Relaxed structures from a DFT study of F on C's site at the Si core of the 90° Shockley partial in SiC (F-43m)

They can include metastable forms and reference structures, such as a clean host or a free molecule. Learned potentials proposed many of the starting structures, and made any amorphous part.

The defect in the dipole's cell (C287FSi288, charge +3), relaxed in r2SCAN:
576
Lattice="15.0888 -15.1411 0.0158 16.9147 15.1411 -0.0209 0 0 12.3218" pbc="T T T"
Si 17.459 -12.284 0.012
C 17.398 -10.399 0.009
Si 19.145 -9.739 0.011
C 8.442 -7.898 0.009
C 19.137 -7.869 0.009
Si 20.903 -7.245 0.009
C 15.641 -5.364 0.004
C 20.926 -5.377 0.01
Si 22.7 -4.78 0.025
Si 17.43 -4.734 0.004
C 22.752 -2.898 0.025
C 27.85 -2.915 0.006
C 12.166 -2.815 0.015
C 17.53 -2.845 0.001
Si 14.015 -2.2 0.012
C 2.642 -0.31 0.025
C 14.231 -0.31 0.032
Si 0.821 0.322 -0.001
Si 16.066 0.328 0.007
C 16.262 2.211 0.005
C 27.273 2.154 0.002
C 11.066 2.343 0.006
Si 18.074 2.842 -0.002
Si 12.824 2.909 0.01
C 18.147 4.731 0.002
C 23.547 4.673 0.025
C 12.863 4.767 0.011
Si 19.947 5.348 0.004
Si 25.351 5.313 -0.001
Si 9.344 5.401 -0.005
Si 14.63 5.384 0.006
C 9.34 7.247 0.002
C 19.963 7.247 -0.001
C 14.635 7.257 0.008
Si 11.105 7.862 0.023
Si 16.401 7.889 -0.001
Si 21.751 7.872 0.001
C 11.083 9.719 0.049
C 16.365 9.775 -0.006
C 21.728 9.778 -0.012
Si 12.83 10.36 0.006
Si 18.127 10.406 -0.013
Si 10.918 0.501 0.113
Si 23.543 2.747 0.063
Si 24.524 -2.321 0.171
C 25.059 -0.5 0.605
Si 8.774 0.546 0.84
C 26.594 -0.493 1.313
C 9.384 -2.789 1.441
C 13.06 -12.938 1.543
Si 14.819 -12.298 1.547
C 14.741 -10.408 1.546
C 20.039 -10.376 1.539
Si 11.132 -9.819 1.547
Si 16.505 -9.771 1.547
C 11.13 -7.898 1.541
C 16.491 -7.885 1.545
C 21.777 -7.879 1.544
Si 7.539 -7.266 1.549
Si 12.929 -7.265 1.543
Si 18.26 -7.248 1.547
C 12.963 -5.358 1.543
C 18.289 -5.367 1.545
C 7.543 -5.329 1.535
Si 9.366 -4.728 1.491
Si 14.772 -4.736 1.544
Si 20.065 -4.749 1.549
C 20.145 -2.867 1.541
C 3.826 -2.823 1.543
C 14.871 -2.84 1.546
Si 5.593 -2.169 1.537
Si 11.296 -2.164 1.548
Si 16.694 -2.207 1.539
C 22.166 -0.382 1.488
C 16.923 -0.32 1.526
Si 18.757 0.311 1.498
Si 30.183 0.31 1.508
C 3.276 2.224 1.534
C 18.952 2.197 1.53
C 8.46 2.261 1.476
Si 26.271 2.717 1.548
Si 20.792 2.799 1.533
Si 4.992 2.896 1.523
Si 15.42 2.854 1.547
Si 10.209 2.96 1.539
C 15.489 4.738 1.546
C 20.841 4.703 1.541
C 26.244 4.657 1.534
C 10.215 4.798 1.544
Si 6.695 5.411 1.518
Si 11.992 5.394 1.55
Si 17.274 5.368 1.542
C 22.662 7.237 1.544
C 17.288 7.258 1.54
Si 13.751 7.881 1.549
Si 19.069 7.884 1.537
C 13.717 9.753 1.549
C 19.04 9.782 1.531
Si 15.466 10.398 1.535
Si 20.814 10.414 1.524
C 15.379 12.282 1.521
Si 17.117 12.929 1.519
C 16.909 14.82 1.516
Si 23.546 -7.282 1.554
C 23.542 -5.44 1.561
Si 25.293 -4.831 1.627
Si 21.923 -2.271 1.554
Si 26.968 -2.328 1.554
C 5.388 -0.271 1.608
Si 3.503 0.343 1.561
Si 13.431 0.343 1.594
C 13.626 2.225 1.557
Si 22.651 5.313 1.564
C 11.988 7.249 1.56
C 25.264 -2.991 1.716
C 11.592 -0.276 1.667
C 24.383 2.103 1.655
Si 23.919 0.23 1.867
F 8.401 -0.607 2.073
Si 8.441 -2.386 2.974
C 29.287 -0.337 3.006
Si 21.338 0.267 3.019
Si 27.405 0.262 2.96
Si 7.588 2.952 3.028
C 7.59 4.799 3.044
C 15.729 -12.928 3.086
Si 17.472 -12.285 3.088
C 12.053 -10.428 3.085
C 17.401 -10.403 3.086
Si 13.834 -9.788 3.084
Si 19.15 -9.756 3.082
C 8.441 -7.898 3.09
C 13.823 -7.89 3.083
C 19.133 -7.888 3.084
Si 10.237 -7.26 3.079
Si 15.607 -7.259 3.084
Si 20.894 -7.267 3.084
C 15.642 -5.366 3.084
C 20.903 -5.414 3.088
C 10.257 -5.322 3.062
Si 22.669 -4.84 3.094
Si 6.622 -4.72 3.079
Si 12.084 -4.723 3.08
Si 17.43 -4.735 3.084
C 22.674 -3.017 3.09
C 27.853 -2.9 3.101
C 12.16 -2.817 3.087
C 17.528 -2.847 3.081
C 6.601 -2.747 3.072
Si 2.878 -2.203 3.082
Si 14.026 -2.203 3.086
Si 19.324 -2.222 3.079
C 2.667 -0.31 3.087
C 14.284 -0.315 3.1
C 19.538 -0.335 3.057
Si 0.841 0.324 3.068
Si 16.106 0.326 3.079
C 16.275 2.212 3.082
C 21.654 2.154 3.096
C 27.247 2.159 3.061
C 5.863 2.319 3.074
C 11.03 2.325 3.098
Si 18.086 2.841 3.075
Si 29.036 2.813 3.056
Si 12.807 2.898 3.09
C 18.153 4.732 3.08
C 23.544 4.673 3.126
C 12.853 4.761 3.093
Si 19.953 5.349 3.081
Si 25.351 5.31 3.082
Si 9.344 5.421 3.078
Si 14.627 5.381 3.085
C 9.34 7.263 3.087
C 14.633 7.255 3.087
C 19.971 7.255 3.077
Si 11.11 7.861 3.105
Si 16.401 7.889 3.08
Si 21.762 7.878 3.08
C 11.093 9.707 3.132
C 16.366 9.774 3.075
C 21.747 9.802 3.068
Si 12.831 10.365 3.095
Si 18.128 10.406 3.07
C 18.04 12.297 3.06
Si 14.471 12.918 3.053
Si 6.142 0.482 3.194
Si 10.785 0.492 3.232
Si 23.532 2.749 3.185
Si 24.356 -2.345 3.268
C 23.841 -0.513 3.732
Si 8.416 0.563 4.305
C 22.301 -0.501 4.405
C 26.736 -0.381 4.544
C 13.046 -12.941 4.617
Si 14.813 -12.302 4.622
C 14.738 -10.411 4.625
C 20.04 -10.364 4.628
Si 11.151 -9.794 4.625
Si 16.503 -9.773 4.624
C 11.141 -7.882 4.618
C 16.489 -7.887 4.624
C 21.781 -7.876 4.625
Si 7.542 -7.26 4.633
Si 12.936 -7.259 4.622
Si 18.257 -7.251 4.623
Si 23.548 -7.271 4.643
C 12.968 -5.356 4.618
C 18.285 -5.374 4.625
C 23.545 -5.423 4.648
C 7.547 -5.314 4.623
Si 20.06 -4.763 4.625
Si 9.359 -4.705 4.601
Si 14.775 -4.736 4.623
C 20.132 -2.891 4.623
C 3.83 -2.829 4.618
C 14.876 -2.84 4.624
C 9.38 -2.679 4.568
Si 21.906 -2.327 4.613
Si 26.962 -2.27 4.631
Si 5.593 -2.167 4.63
Si 11.316 -2.167 4.623
Si 16.698 -2.205 4.622
C 16.923 -0.318 4.622
Si 3.473 0.344 4.632
Si 18.739 0.316 4.604
Si 30.16 0.308 4.564
Si 13.501 0.35 4.635
C 3.279 2.228 4.616
C 13.633 2.229 4.631
C 18.942 2.204 4.619
C 8.45 2.391 4.582
Si 20.775 2.816 4.621
Si 26.341 2.799 4.634
Si 4.992 2.916 4.61
Si 15.433 2.859 4.623
Si 10.19 2.986 4.609
C 15.491 4.74 4.625
C 20.836 4.716 4.626
C 26.28 4.704 4.618
C 10.221 4.816 4.628
Si 22.646 5.328 4.647
Si 6.701 5.412 4.597
Si 11.991 5.403 4.63
Si 17.278 5.369 4.621
C 11.992 7.254 4.644
C 17.291 7.258 4.62
C 22.663 7.251 4.626
Si 13.754 7.881 4.628
Si 19.071 7.884 4.618
C 13.722 9.749 4.628
C 19.043 9.782 4.61
Si 15.468 10.401 4.614
Si 20.817 10.414 4.61
C 15.379 12.289 4.599
Si 17.118 12.932 4.596
C 16.905 14.823 4.575
Si 25.302 -4.819 4.686
C 25.279 -2.971 4.741
C 5.292 -0.283 4.662
C 11.643 -0.282 4.676
C 24.558 2.138 4.74
Si 24.989 0.257 4.952
Si 21.511 0.259 6.049
C 10.266 -5.323 6.138
Si 8.369 -2.146 6.115
C 19.625 -0.338 6.105
C 29.368 -0.34 6.119
C 8.106 -0.241 6.058
Si 0.824 0.324 6.148
Si 27.571 0.261 6.077
C 21.687 2.156 6.138
Si 29.047 2.824 6.149
Si 7.582 2.978 6.115
C 7.58 4.813 6.147
C 18.044 12.301 6.14
Si 14.475 12.909 6.139
C 15.721 -12.927 6.162
Si 17.462 -12.279 6.163
C 12.057 -10.42 6.166
C 17.4 -10.396 6.164
Si 13.838 -9.783 6.166
Si 19.147 -9.734 6.159
C 8.443 -7.891 6.173
C 13.824 -7.885 6.164
C 19.138 -7.866 6.163
Si 10.239 -7.257 6.155
Si 15.608 -7.256 6.165
Si 20.905 -7.244 6.165
C 15.642 -5.364 6.166
C 20.927 -5.376 6.169
Si 22.7 -4.779 6.186
Si 6.612 -4.699 6.167
Si 12.09 -4.726 6.155
Si 17.432 -4.734 6.165
C 22.752 -2.897 6.186
C 27.85 -2.914 6.167
C 6.567 -2.778 6.156
C 12.176 -2.821 6.153
C 17.532 -2.844 6.163
Si 2.885 -2.198 6.164
Si 14.033 -2.204 6.163
Si 19.335 -2.22 6.155
C 2.653 -0.307 6.165
C 14.285 -0.312 6.175
Si 16.102 0.327 6.161
Si 6.083 0.423 6.166
Si 11.112 0.517 6.195
C 16.272 2.214 6.165
C 27.272 2.154 6.162
C 5.885 2.281 6.15
C 11.018 2.317 6.165
Si 23.545 2.749 6.225
Si 18.083 2.846 6.158
Si 12.83 2.909 6.168
C 18.152 4.735 6.163
C 23.548 4.677 6.187
C 12.851 4.761 6.171
Si 25.352 5.316 6.162
Si 9.342 5.418 6.163
Si 14.631 5.382 6.167
Si 19.952 5.354 6.165
C 9.34 7.258 6.169
C 14.633 7.255 6.169
C 19.97 7.256 6.161
Si 11.106 7.868 6.186
Si 16.403 7.89 6.161
Si 21.76 7.883 6.164
C 11.084 9.723 6.212
C 16.368 9.776 6.155
C 21.744 9.797 6.151
Si 12.831 10.362 6.167
Si 18.132 10.409 6.151
Si 24.524 -2.32 6.332
C 25.058 -0.499 6.766
C 26.594 -0.492 7.474
C 9.413 -2.759 7.613
Si 8.501 0.548 7.628
C 13.06 -12.938 7.701
Si 14.818 -12.296 7.704
C 14.742 -10.407 7.705
C 20.03 -10.351 7.693
Si 11.132 -9.814 7.706
Si 16.506 -9.769 7.705
C 11.13 -7.89 7.699
C 16.492 -7.883 7.705
C 21.775 -7.867 7.706
Si 12.93 -7.261 7.704
Si 23.545 -7.276 7.719
Si 7.543 -7.249 7.715
Si 18.261 -7.247 7.706
C 12.961 -5.353 7.703
C 18.29 -5.367 7.706
C 23.542 -5.436 7.724
C 7.552 -5.306 7.701
Si 9.364 -4.691 7.67
Si 14.771 -4.735 7.706
Si 20.066 -4.749 7.709
C 20.145 -2.867 7.704
C 3.844 -2.808 7.707
C 14.869 -2.838 7.709
Si 21.923 -2.27 7.717
Si 26.968 -2.327 7.715
Si 11.304 -2.188 7.679
Si 16.695 -2.207 7.703
Si 5.623 -2.147 7.715
C 22.166 -0.381 7.652
C 11.626 -0.287 7.72
C 16.927 -0.319 7.693
C 5.367 -0.249 7.729
Si 18.76 0.312 7.663
Si 30.181 0.311 7.663
Si 3.476 0.356 7.7
Si 13.494 0.355 7.711
C 3.266 2.235 7.687
C 13.629 2.229 7.707
C 18.955 2.199 7.692
C 8.42 2.344 7.675
Si 26.271 2.719 7.71
Si 20.795 2.802 7.695
Si 4.97 2.934 7.68
Si 10.195 2.946 7.726
Si 15.429 2.86 7.705
C 15.49 4.739 7.706
C 20.844 4.707 7.703
C 26.245 4.659 7.696
C 10.21 4.785 7.707
Si 22.654 5.32 7.726
Si 6.688 5.43 7.679
Si 11.985 5.388 7.716
Si 17.277 5.372 7.703
C 11.986 7.243 7.721
C 22.667 7.248 7.706
C 17.291 7.261 7.701
Si 13.749 7.877 7.711
Si 19.074 7.89 7.699
C 13.716 9.75 7.71
C 19.048 9.789 7.692
Si 15.466 10.397 7.696
Si 20.826 10.428 7.691
C 15.378 12.281 7.68
Si 17.115 12.93 7.677
C 16.904 14.821 7.664
Si 25.293 -4.829 7.789
C 24.384 2.104 7.816
C 25.264 -2.99 7.878
Si 23.919 0.23 8.03
C 9.116 -0.302 9.116
Si 27.407 0.262 9.12
C 15.72 -12.927 9.243
Si 17.46 -12.28 9.249
C 12.054 -10.427 9.243
C 17.397 -10.4 9.246
Si 13.835 -9.786 9.245
Si 19.144 -9.748 9.246
C 13.823 -7.887 9.244
C 19.131 -7.882 9.247
Si 10.237 -7.252 9.239
Si 15.607 -7.257 9.246
Si 20.892 -7.262 9.249
C 15.641 -5.365 9.246
C 10.257 -5.32 9.224
Si 6.65 -4.659 9.247
Si 12.077 -4.716 9.242
Si 17.43 -4.735 9.247
C 12.149 -2.803 9.246
C 17.525 -2.847 9.246
C 6.655 -2.671 9.241
Si 2.87 -2.199 9.238
Si 14.012 -2.202 9.249
Si 19.322 -2.223 9.242
Si 8.59 -2.15 9.189
C 2.636 -0.305 9.225
C 19.534 -0.335 9.223
C 29.289 -0.337 9.166
Si 0.825 0.325 9.218
Si 16.091 0.328 9.241
Si 21.336 0.268 9.182
C 11.011 2.241 9.243
C 16.271 2.212 9.241
C 27.249 2.16 9.222
C 5.808 2.378 9.23
Si 18.084 2.842 9.236
Si 29.037 2.813 9.216
Si 7.547 3.006 9.222
C 18.154 4.734 9.24
C 7.573 4.831 9.22
Si 25.352 5.314 9.243
Si 9.34 5.416 9.247
Si 14.62 5.371 9.248
Si 19.956 5.354 9.242
C 14.628 7.247 9.248
C 9.339 7.259 9.248
C 19.976 7.262 9.238
Si 16.398 7.885 9.242
Si 21.77 7.894 9.242
C 16.364 9.771 9.235
C 21.765 9.825 9.231
Si 18.127 10.405 9.23
C 18.034 12.296 9.217
Si 14.47 12.917 9.213
C 8.442 -7.894 9.251
C 20.902 -5.41 9.251
Si 22.669 -4.838 9.257
C 22.674 -3.016 9.252
C 27.853 -2.901 9.261
C 14.246 -0.311 9.263
Si 10.858 0.37 9.281
Si 5.975 0.536 9.328
C 21.654 2.155 9.258
Si 23.533 2.751 9.346
Si 12.792 2.87 9.254
C 12.842 4.739 9.251
C 23.545 4.676 9.287
Si 11.109 7.857 9.268
C 11.093 9.704 9.292
Si 12.83 10.363 9.255
Si 24.357 -2.345 9.43
C 23.842 -0.513 9.894
Si 8.075 0.533 10.368
C 22.301 -0.501 10.567
C 26.738 -0.382 10.705
Si 30.16 0.308 10.726
C 8.429 2.326 10.721
C 16.905 14.824 10.738
C 13.045 -12.941 10.779
Si 14.811 -12.302 10.785
C 14.737 -10.411 10.786
C 20.028 -10.355 10.798
Si 11.152 -9.795 10.785
Si 16.503 -9.774 10.788
C 11.142 -7.885 10.777
C 16.488 -7.888 10.787
C 21.777 -7.871 10.792
Si 7.541 -7.254 10.791
Si 12.934 -7.255 10.783
Si 18.257 -7.252 10.788
Si 23.546 -7.273 10.805
C 18.285 -5.375 10.788
C 23.545 -5.424 10.809
C 7.549 -5.315 10.785
C 12.964 -5.348 10.781
Si 20.059 -4.762 10.788
Si 25.302 -4.82 10.847
Si 9.364 -4.699 10.774
Si 14.771 -4.731 10.786
C 20.131 -2.891 10.785
C 3.812 -2.834 10.773
C 9.405 -2.762 10.769
C 14.864 -2.835 10.789
Si 21.905 -2.327 10.774
Si 26.963 -2.271 10.791
Si 5.57 -2.154 10.768
Si 11.291 -2.168 10.81
Si 16.686 -2.206 10.785
C 5.164 -0.279 10.798
C 16.898 -0.318 10.787
Si 3.411 0.341 10.787
Si 13.426 0.345 10.816
Si 18.726 0.316 10.767
C 3.251 2.231 10.779
C 13.627 2.222 10.791
C 18.936 2.203 10.78
Si 20.771 2.815 10.782
Si 26.342 2.798 10.794
Si 4.96 2.926 10.786
Si 10.19 2.921 10.777
Si 15.421 2.852 10.784
C 15.488 4.735 10.786
C 20.835 4.715 10.787
C 26.281 4.703 10.777
C 10.212 4.773 10.778
Si 22.645 5.329 10.807
Si 6.689 5.421 10.772
Si 11.985 5.382 10.795
Si 17.274 5.366 10.782
C 11.986 7.24 10.803
C 22.662 7.25 10.787
C 17.288 7.255 10.78
Si 13.749 7.873 10.79
Si 19.069 7.882 10.778
C 13.719 9.744 10.788
C 19.039 9.778 10.77
Si 15.465 10.398 10.774
Si 20.813 10.413 10.767
C 15.376 12.286 10.759
Si 17.115 12.931 10.756
C 25.28 -2.972 10.901
C 11.575 -0.277 10.854
C 24.559 2.138 10.9
Si 24.991 0.257 11.114
C 7.765 -0.318 11.961
Si 8.3 -2.181 12.204
Si 21.509 0.258 12.208
Si 27.573 0.26 12.239
C 15.717 -12.928 12.329
C 12.057 -10.421 12.328
Si 13.837 -9.784 12.328
C 13.823 -7.885 12.325
Si 10.241 -7.269 12.317
Si 15.607 -7.257 12.327
C 10.272 -5.352 12.299
Si 6.593 -4.723 12.32
Si 12.084 -4.724 12.324
C 6.519 -2.822 12.31
Si 2.874 -2.201 12.322
Si 19.333 -2.221 12.315
C 19.62 -0.339 12.264
C 29.372 -0.34 12.283
Si 6.023 0.358 12.303
C 21.684 2.154 12.298
C 5.871 2.252 12.301
Si 29.048 2.823 12.312
Si 7.57 2.948 12.273
C 7.581 4.79 12.303
C 18.037 12.297 12.3
Si 14.476 12.908 12.301
